transition-state theory on optB88-vdW//r2SCAN+rVV10 (no better than guessing on published processes) run on bare TiN(100) versus amorphous SiO2 with 4.1 OH per nm², initial uptake of bis(tert-butylimido)bis(dimethylamido)molybdenum after the inhibitor trimethoxy(propyl)silane (100 Pa; a full layer wherever it stays), precursor at 10 Pa (remark: r2SCAN+rVV10 missed its lab check on sticking probabilities; first steps on ideal surfaces, not a film's selectivity; one patch of a glass that a learned potential made; the slab has a lower form; this approach missed its lab check on selectivity; uptake on SiO2 may be too high; uptake on TiN(100) may be too high) finished: log10(rate on TiN(100) / rate on SiO2) at 250 °C = 49.7, log10(rate on TiN(100) / rate on SiO2) at 350 °C = 43.6